GeSbSe4 (R-3m) / r2SCAN+rVV10 / E_form: -0.13 eV per atom
Cu4SiTe4 (110) (P2221, no. 17) / r2SCAN / E_surf: 0.07 J m-2
copper manganese vanadium selenide CuMnVSe4 (Pm, no. 6) / r2SCAN+rVV10 / maximum local magnetic moment: 3.74 Bohr magnetons / μ_0M_s: 0.42 T / magnitude of the spin polarization at the Fermi level: 85 % / E(lowest non-FM order) − E(FM): 44 meV per magnetic atom
Hf-Nb-Cu compound HfNbCu2 (C2, no. 5) / r2SCAN / cell volume per atom: 15.5 Å³/atom